First-principles data

r2SCAN+rVV10//rev-vdW-DF2 run on decomposition of adsorbed Al(CH3)Cl2 to adsorbed AlCl2 and adsorbed CH3 on the Ru(0001) surface (remark: this method puts whole depositions too far uphill; a bond is so stretched that an adsorbate may be little more than its pieces) finished: reaction energy (each species adsorbed separately) = 0.00 eV
rev-vdW-DF2//r2SCAN+rVV10 run on OH-terminated amorphous SiO2 (4.1 OH nm⁻²), reaction O-H* + Ru(chd)(CO)3 → O-Ru(CO)3(chd·H)* (Ru(chd)(CO)3 = tricarbonyl(1,3-cyclohexadiene)ruthenium), 1.45 nm² cell (remark: not checked against measurements; one patch of a glass that a learned potential made; the slab has a lower form) finished: reaction energy (from the separated reactants to the adsorbed products) = -0.52 eV
r2SCAN+rVV10 run on clean Mo(110), etch step Cl2(g) → 2 Cl (each on 3 Mo) (Cl2 breaking its Cl-Cl bond), 1.12 nm² cell (remark: not checked against measurements) finished: reaction energy (from the separated reactants to the product) = -6.58 eV
optB88-vdW//rev-vdW-DF2 run on dissociation of adsorbed SiF3 into adsorbed SiF2 and F on Rh(211) (remark: not checked against measurements) finished: reaction energy (each species adsorbed separately) = 0.47 eV
optB88-vdW//rev-vdW-DF2 run on surface reaction TiNBr(ads) → TiN(ads) + Br(ads) on TiN(100) with mixed N/Ti termination (remark: this method puts whole depositions too far uphill) finished: reaction energy (each species adsorbed separately) = 1.01 eV
optB88-vdW//rev-vdW-DF2 run on splitting of adsorbed CH3CCH into adsorbed CH3CC and one hydrogen adatom on the silicon-terminated (10-11) plane of hexagonal MoSi2 (remark: not checked against measurements) finished: reaction energy (each species adsorbed separately) = 0.24 eV
r2SCAN+rVV10//rev-vdW-DF2 run on isomerization of the cyclic adsorbate cyclo[CCCH2CH2CH(O)CCHCH2]* to ring-opened CCHCH2CCCH2CH2CHO* on Ir(211) (remark: not checked against measurements) finished: reaction energy (each species adsorbed separately) = -0.74 eV
HSE06-D3(BJ)//r2SCAN+rVV10 run on amorphous Si3N4 film surface with NH2 and NH site densities of 4.3 and 4.3 nm⁻², respectively, reaction [C2H3O2]* + MoO2Br2 → Br* + [C2H3O2]MoO2Br at a full inhibitor layer of acetic acid (bound by AcOH + NH2* → C2H3O2* + NH3; 4.3 per nm²), 1.16 nm² cell (remark: not checked against measurements; its edge-sharing tetrahedra may be unusually reactive; one patch of a glass that a learned potential made; the slab has a lower form) finished: reaction energy (from the separated reactants to the adsorbed products) = -0.08 eV
ωB97M-V//r2SCAN+rVV10 run on OH-terminated amorphous HfO2 (6.7 OH nm⁻²), reaction Hf(NMe2)4 → HfC8H24N4(H)* (in which the surface's O-H bond parts, with what it took from the surface in brackets; Hf(NMe2)4 = tetrakis(dimethylamido)hafnium) at a full inhibitor layer of aniline (bound by aniline + OH* → C6H6N* + H2O; 4.2 per nm²), 1.19 nm² cell (remark: not checked against measurements; a product has no bond to the surface, and might desorb; one patch of a glass that a learned potential made) finished: reaction energy (from the separated reactants to the adsorbed products) = -0.56 eV
rev-vdW-DF2 run on SiHBr3* dissociation into SiBr3* and H* on the Si-terminated C49-TiSi2(021) surface (a < c < b) (remark: not checked against measurements) finished: reaction energy (each species adsorbed separately) = -0.93 eV
r2SCAN+rVV10//rev-vdW-DF2 run on decomposition of adsorbed CH2CH to adsorbed CH2 and adsorbed CH on Al/Ir-terminated IrAl(110) (remark: not checked against measurements) finished: reaction energy (each species adsorbed separately) = 0.73 eV
optB88-vdW//r2SCAN+rVV10 run on clean W(110), reaction MoOCl4 → MoOCl3* + Cl* at a full inhibitor layer of butanal (bound by butanal → C4H7O* + ½ H2; 4.0 per nm²), 1.48 nm² cell (remark: not checked against measurements; a product has no bond to the surface, and might desorb; the inhibitors move aside, over an unknown barrier) finished: reaction energy (from the separated reactants to the adsorbed products) = -1.66 eV